Computed values

According to r2SCAN on r2SCAN+rVV10 geometries, a C atom (bonded to H, 2 C and Ru, and to W of the surface) of intact adsorbed (2,4-dimethylpentadienyl)(ethylcyclopentadienyl)ruthenium on bare W(110) slab (0.88 nm⁻² coverage) (remark: partly dissociated, with a bond stretched by over 18%) has a Bader charge of C (ground state) of -0.35 e, a Bader charge of C (with the core hole, counting its charge) of -1.26 e and an adsorbate's gain of Bader electrons with the core hole (which overstates the charge transfer) of 0.75. At the r2SCAN on r2SCAN+rVV10 geometries level, a C atom (bonded to 3 H and N; one of 4 alike) of intact adsorbed SiMe2(NMe2)2 on bare hexagonal La2O3(0001) (coverage 0.83 per nm²) shows a Bader charge of C (ground state) of 0.35 e and a range of the initial-state C 1s shifts over the like atoms (highest less lowest) of 0.10 eV. According to r2SCAN on r2SCAN+rVV10 geometries, a C atom (in C7H9; bonded to 3 H and C) of the adsorbed product of the step Ru(EtCp)2 → Ru(EtCp)* + EtCp* on bare Ir(111) slab (0.98 nm⁻² coverage) (remark: the product may have lower forms) has a Bader charge of C (ground state) of -0.02 e, a Bader charge of C (with the core hole, counting its charge) of -1.12 e and an adsorbate's gain of Bader electrons with the core hole (which overstates the charge transfer) of 0.66. According to r2SCAN on r2SCAN+rVV10 geometries, a C atom (bonded to H, 2 C and Hf; one of 10 alike) of intact adsorbed HfCp2Cl2 on pristine TiN (100) facet (0.86 nm⁻² coverage) (remark: the hole is probably overscreened in this small cell; a charge-transfer final state, so the main line may lie higher) has a Bader charge of C (with the core hole, counting its charge) of -1.30 e and an adsorbate's gain of Bader electrons with the core hole (which overstates the charge transfer) of 1.00. According to r2SCAN on r2SCAN+rVV10 geometries, a C atom (in a molecule with no bond to the surface; bonded to 3 C and Ir) of intact adsorbed (1,3-cyclohexadiene)(methylcyclopentadienyl)iridium on (101) face of alpha-cristobalite SiO2 carrying 4.9 hydroxyls per square nanometre as single silanols (0.61 nm⁻² coverage) has a Bader charge of C (ground state) of -0.09 e, a Bader charge of C (with the core hole, counting its charge) of -1.19 e and an adsorbate's gain of Bader electrons with the core hole (which overstates the charge transfer) of 0.05. At the r2SCAN on r2SCAN+rVV10 geometries level, a C atom (bonded to O and Mo, and to O of the surface) of intact adsorbed Mo(CO)6 on pristine MgO (100) facet (0.71 nm⁻² coverage) (remark: a bond of the surface opens; less sure, as electrons probably drifted into a level that the hole pulls down) shows a Bader charge of C (with the core hole, counting its charge) of 0.31 e and an adsorbate's gain of Bader electrons with the core hole (which overstates the charge transfer) of 0.83. At the r2SCAN on r2SCAN+rVV10 geometries level, a C atom (in C2H5S; bonded to 3 H and C) of reacted EtSH (split into C2H5S (on Al) and H (on O)) on clean surface of Al2O3 in the amorphous phase (0.90 nm⁻² coverage) (remark: one small patch, and a learned potential made the glass; other products may be lower) shows a Bader charge of C (ground state) of 0.03 e, a Bader charge of C (with the core hole, counting its charge) of -1.11 e and an adsorbate's gain of Bader electrons with the core hole (which overstates the charge transfer) of 0.07. At the r2SCAN on r2SCAN+rVV10 geometries level, a C atom (in C2H5Zn; bonded to 3 H and C) of reacted ZnEt2 (split into C2H5Zn (on Ge and O) and C2H5 (on Si)) on OH/H-terminated Si0.5Ge0.5(100) (OH on Si and H on Ge of each dimer, alternating sides along the row) (0.82 nm⁻² coverage) (remark: one random arrangement of the alloy; other products may be lower) shows a Bader charge of C (ground state) of 0.02 e, a Bader charge of C (with the core hole, counting its charge) of -1.10 e and an adsorbate's gain of Bader electrons with the core hole (which overstates the charge transfer) of 0.24. According to r2SCAN on r2SCAN+rVV10 geometries, a C atom (bonded to 2 H, O and C) of intact adsorbed EtOH on chlorinated rutile TiO2(110), with 2.6 terminal Cl and 2.6 bridging Cl per nm² (0.87 nm⁻² coverage) has a Bader charge of C (ground state) of 0.43 e, a Bader charge of C (with the core hole, counting its charge) of -0.57 e and an adsorbate's gain of Bader electrons with the core hole (which overstates the charge transfer) of 0.16. According to r²SCAN, carbon trapped by the vanadium vacancy in divanadium nitride [#162] (C coordination: 6 V, host N off-site) has a Bader charge of C of -1.78 e and a Bader volume of C of 10.3 Å³. According to r²SCAN, an interstitial C atom (C_i) in palladium silicide [#189] (most stable position, C coordination: 2 Si + 3 Pd) has a Bader charge of C of -1.54 e and a Bader volume of C of 10.8 Å³. According to r²SCAN, an extra C atom in amorphous W2C (in one cell, at the most stable site, with nearby atoms W 2.03, W 2.07, W 2.09, W 2.12, W 2.18 Å away) (remark: a learned potential made the glass) has a Bader charge of C of -1.43 e, a rough partial volume of C of 5.7 Å³ and a largest displacement of a host atom (one of C) of 0.22 Å. At the r2SCAN on r2SCAN+rVV10 geometries level, a C atom (in C2H5N; bonded to 2 H and N, and to 2 Ta of the surface) of reacted SiMe2(NMe2)2 (split into C4H12NSi (on Ta), C2H5N (on Ta) and H (on Ta)) on bare Ta(110) slab (0.81 nm⁻² coverage) (remark: other products may be lower) shows a Bader charge of C (ground state) of -0.20 e, a Bader charge of C (with the core hole, counting its charge) of -0.93 e and an adsorbate's gain of Bader electrons with the core hole (which overstates the charge transfer) of 0.65. According to r2SCAN on r2SCAN+rVV10 geometries, a C atom (in C4H10Al; bonded to 3 H and C; one of 2 alike) of reacted AlEt3 (split into C4H10AlF (with F from the slab, on F) and C2H5 (on Si)) on (0001) face of beta-Si3N4 with surface densities of 6.0 nm⁻² F and 6.0 nm⁻² NH (0.67 nm⁻² coverage) (remark: other products may be lower) has a Bader charge of C (ground state) of 0.07 e, a Bader charge of C (with the core hole, counting its charge) of -1.06 e, an adsorbate's gain of Bader electrons with the core hole (which overstates the charge transfer) of 0.09 and a range of the initial-state C 1s shifts over the like atoms (highest less lowest) of 0.07 eV. At the r2SCAN on r2SCAN+rVV10 geometries level, a C atom (in a molecule with no bond to the surface; bonded to H, O and C) of intact adsorbed benzaldehyde on Si(100)-(2×1):H,OH with one of each on every dimer and all OH along the same edge of the row (0.85 nm⁻² coverage) (remark: the surface is metastable, as it has a lower form; at best metastable, as a reacted form is lower; less sure, as electrons probably drifted into a level that the hole pulls down; a charge-transfer final state, so the main line may lie higher) shows a Bader charge of C (with the core hole, counting its charge) of -0.23 e and an adsorbate's gain of Bader electrons with the core hole (which overstates the charge transfer) of 0.63. According to r2SCAN on r2SCAN+rVV10 geometries, a C atom (bonded to 2 H, N and C; one of 4 alike) of intact adsorbed Hf(NEtMe)4 on clean C54 TiSi2(001) surface (0.64 nm⁻² coverage) (remark: the thin slab distorts; the surface is metastable, as it has a lower form; the hole is probably overscreened in this small cell; a charge-transfer final state, so the main line may lie higher) has a Bader charge of C (with the core hole, counting its charge) of -0.71 e and an adsorbate's gain of Bader electrons with the core hole (which overstates the charge transfer) of 0.58.